First-principles data

Compound	Case	Method	Remark	Minimum removal energy over the sites sampled, any ligands coming from the surface [eV]
Ge(111):H (1 ML H on the top Ge atoms) after adsorption of 14.4 O per nm²	removal of one surface atom as GeH(g), cell area 1.25 nm²	RPBE//r2SCAN+rVV10	not checked against measurements; a rebuilt layer, which a real surface needn't reach; an upper bound	3.60
4H-SiC(0001) surface with every top Si atom bearing one H, once 3.1 HCl/nm² have been adsorbed	removal of one surface atom as SiCl(g), cell area 0.98 nm²	RPBE//r2SCAN+rVV10	not checked against measurements; a rebuilt layer, which a real surface needn't reach; an upper bound; on the hexagonally stacked one of this polytype's two terraces	7.28